Computed values

[DD-RSH-CAM] cubic Y2O3 (Ia-3), interstitial B: distance from the B atom to its nearest neighbour, O (charge -2) = 1.42 Å, distance from the B atom to its nearest neighbour, O (charge -3) = 1.49 Å